Calculated properties

crystal, symmetry, method, remark, conduction-band effective mass [mₑ]
NaLaSeS, C2/m, r2SCAN, doubtful, 0.63
Cs₂Ag₃H₅, C2/m, optB86b-vdW, -, 0.90